Formula, Space group, Case, Theory, Result
Ti2CuSb3, "P-4m2, #115", "Ge dopant on a Sb site (5-fold site), substitution level 1/12", HSE06 hybrid DFT, substitutional energy 0.6 eV
NiB, "I41/amd, #141", "(110)-oriented surface, 6.2 Å thick layer", HSEsol, workfunction 5.6 eV
Ga2Cs2As2O, "C2/m, #12", "(110)-oriented surface, 7.6 Å thick layer", r2SCAN meta-GGA, ionization potential (IP) 3.1 eV
HfNiSi3, Cmmm, "(100) surface, 5.8 Å film", vdW-DF2, workfunction 4.9 eV
In2GaSb3, P3m1, "B substituting for Ga (site 1 of 2), 1 in 8", HSE06 hybrid DFT, calculated HOMO-LUMO gap 0.000 eV
PbRb2Te2, "Ibam, #72", "neutral Te vacancy, supercell size: 30 atoms", HSE06 hybrid DFT, calculated maximum gap around the Fermi energy 1.169 eV; calculated HOMO-LUMO gap 1.169 eV
Ag3CsSe2, "C2/m, #12", "neutral Ag vacancy (next to 7 Ag and 3 Se), supercell size: 36 atoms", HSE06 hybrid DFT, calculated maximum gap around the Fermi energy 1.042 eV; calculated HOMO-LUMO gap 0.000 eV
BeHgS2, Pmn21, -, DFT (PBEsol), formation energy -0.6 eV/atom